Simulation summary

| compound | space group | case | theory | remark | result |
|---|---|---|---|---|---|
| hexagonal lanthanum oxide | P3̄m1 | N substituting for O, q = +4, 4-fold coordinated O site, C1 symmetry (nearly Cs) | DFT-r2SCAN | - | ⟨d(N–O)⟩ over 2 O neighbors of the defect N 1.367 angstrom; total spin magnetic moment 1 μ_B |
| monoclinic zirconia | - | complex formed by Ti substituting for Zr and N substituting for O, q = +4, 3-coordinate O site, point group C1 | HSE06 at r2SCAN's lattice | - | ⟨d(N–O)⟩ over 2 O neighbors of the defect N 1.345 angstrom |
| HZO (HfZrO₄) | Pc | complex formed by Sc substituting for Hf and N substituting for O, polar o-phase, alternating Hf/Zr (001) layers, q = +2, 3-coordinate O site, defect point group C1 | RPBE at r2SCAN's lattice | - | ⟨d(N–O)⟩ over 2 O neighbors of the defect N 1.472 angstrom |
| rutile germanium dioxide | P4₂/mnm | complex formed by N substituting for O and Al substituting for Ge, charge state +4, C1 symmetry | RPBE at r2SCAN's lattice | the defect has a further local mode, which wasn't calculated; further local modes may be missing | ⟨d(N–O)⟩ over 2 O neighbors of the defect N 1.281 angstrom; ⟨d(Al–O)⟩ over 3 O neighbors of the defect Al 1.748 angstrom |